| crystal | space group | case | theory | remark | result | lab value |
|---|---|---|---|---|---|---|
| SnC | P3m1 | (11-20) surface, 5.3 Å film | LDA | - | work function 4.60 eV | - |
| orthorhombic titanium monosilicide | Cmmm | - | PBE | - | lattice constant a 3.635 Å; lattice constant b 4.212 Å; lattice constant c 3.811 Å | - |
| rhombohedral Li2NbBiO6 | R-3 | - | SevenNet-l3i5 (machine-learned potential) | - | shear modulus (Hill average) 64.57 GPa; Young's modulus (Hill average) 164.4 GPa; elastic constant C11 210.4 GPa; elastic constant C12 67.62 GPa; elastic constant C13 87.44 GPa; elastic constant C33 181.3 GPa | - |
| InS | C2/m | - | HSE03 | - | calculated band gap 1.29 eV | InS (β, orthorhombic, Pnnm): band gap = 2.07 eV (indirect) |
| (010) orthorhombic ordered Ga0.5Al0.5Sb surface | Pmc21 | 15.2 Å thick film | PBE | - | ionization energy 4.61 eV | - |
| rhombohedral ScAl2InO6 | R3 | - | PBEsol | - | mean electron effective mass 0.41 m_e | - |
| CsRbZrCl6 | F-43m | - | PET-OMat-S (machine-learned potential) | - | transverse speed of sound in a polycrystal 1.085 km/s; elastic Debye temperature 113.2 K | - |
| MgCdZnO3 | P3m1 | neutral Cd vacancy, 24-atom cell, from the pure elements | PET-OMat-S (machine-learned potential) | - | formation energy 3.31 eV | - |
| rhombohedral ordered Al0.25Ga0.75As0.25P0.75 | R3m | - | PBEsol | - | highest zone-centre vibration of the computed cell 423.1 cm⁻¹; energy of mixing from AlGa3P4 and AlGa3As4 in the P-43m structure 6.059 meV/atom | - |
| orthorhombic ordered WS1.5Se0.5 | Pmn21 | 2D form, 3 ML | LDA | doubtful | electron affinity 5.04 eV | - |
| (11-20) trigonal ordered Cd0.5Hg0.5S0.5Se0.5 surface | P3m1 | 8.4 Å thick film | LDA | - | mean distance to the nearest neighbour 2.492 Å; distance between the film's outermost nuclei 6.928 Å; shortest distance between two atoms 2.431 Å | - |
| (10-10) rhombohedral Ti2CN surface | R-3m | 3.5 Å thick film | PBEsol | - | surface energy 3.01 J/m2 | - |
| (101) ThCr2Si2-type BaRu2As2 surface | I4/mmm | 11.9 Å thick film | r2SCAN | - | density of states within about 0.2 eV of the Fermi level 0.587 states/eV per atom | - |
| (100) orthorhombic HfNiGeSi surface | Pmn21 | 5.8 Å thick film | MACE-MPA-0 (machine-learned potential) | - | surface energy 1.36 J/m2 | - |
| InGaPSb | R3m | - | PET-MAD-S 1.6 (machine-learned potential) | - | formation energy -0.18 eV/atom | - |
| tetragonal YSc2InN4 | I-4m2 | - | r2SCAN | - | calculated widest gap near the Fermi level 1.161 eV; calculated gap between filled and empty levels 1.161 eV | - |
| La9Pd5Pt | P1 | - | SevenNet-l3i5 (machine-learned potential) | - | shear modulus (Hill average) 4.34 GPa; Young's modulus (Hill average) 12.62 GPa; highest zone-centre vibration of the computed cell 112.1 cm⁻¹; energy of mixing from La3Pt2 and La3Pd2 in the R-3 structure -1.425 meV/atom; Poisson's ratio (Hill average) 0.453; longitudinal speed of sound in a polycrystal 2.558 km/s | - |
| (11-20) rhombohedral ordered Ga0.5Al0.5Sb0.5As0.5 surface | R3m | 8.3 Å thick film | HSEsol | - | calculated smallest direct gap 1.727 eV | - |
| (010) monoclinic TiSiN2O surface | Cc | 8.7 Å thick film | TPSS | - | ionization energy 5.08 eV | - |
| tetragonal ordered Sn0.25Si0.25Ge0.5 | P-4m2 | Sb_Ge, 6.25% Sb doping | PBEsol | - | lattice constant a 4.144 Å; lattice constant c 5.867 Å; mean distance from the doped site to its 4 nearest neighbours 2.716 Å; change in volume per atom 1.977 % | - |
| (11-20) trigonal Nb2CN surface | P3m1 | 4.9 Å thick film | PBE | - | density of states within about 0.2 eV of the Fermi level 0.344 states/eV per atom | - |
| monoclinic LiYO2 | P21/c | neutral Li_Y, 32-atom supercell, referenced to the pure elements | PBE | - | formation energy 8.41 eV | - |
| tetragonal lead tungstate | - | - | HSE06@PBE | - | calculated band gap 4.37 eV | band gap = 3.9 eV (scheelite) |
| trigonal Co2NiSi6 | P-3m1 | Zn_Ni, 1/4 substitution | MACE-MPA-0 (machine-learned potential) | - | substitution energy 3.10 eV | - |
| hexagonal BiTaN2S | P-6m2 | - | PET-MAD-S 1.6 (machine-learned potential) | - | shear modulus (Hill average) 25.24 GPa; Young's modulus (Hill average) 71.81 GPa; elastic constant C11 202.7 GPa; elastic constant C12 167.2 GPa; elastic constant C13 116.4 GPa; elastic constant C33 199.0 GPa | - |
| Sn2GeS2Se4 | - | As_Se (site 1 of 4) in a sheet, 12.5% As doping | HSE06 | doubtful: the k-mesh, or the interpolation on it, may be too coarse | work function 5.17 eV | - |
| (110) cubic CoTi surface | Pm-3m | 16.6 Å thick film | RPBE | doubtful | density of states within about 0.2 eV of the Fermi level 0.826 states/eV per atom | - |
| orthorhombic HFeSe2 | Pnnm | +0.8% biaxial strain in the (001) plane, indexed on the ordered cell | PW91 | - | largest spin moment on one atom 0.702 μB | - |
| ordered Hf0.5Zr0.5O2 | - | thin film exposing the (001) face, ~8 Å thick ({101} of the parent tetragonal lattice), outermost O replaced by S | PBEsol | - | ionization energy 6.89 eV | - |
| Ga2Al4PAs5 | P3m1 | neutral As-on-Ga antisite (site 1 of 2), 36-atom cell, from the pure elements | PET-OMAD-S (machine-learned potential) | - | formation energy 1.90 eV | - |
| triclinic GaVC2 | P1 | Hg_Ga (site 5 of 5), 1/10 substitution | LDA | doubtful: it includes the strain energy of another functional's geometry | substitution energy 2.84 eV | - |
| (111) L12 ScIn3 surface | - | 12.9 Å thick film | PBEsol | - | work function 4.12 eV | - |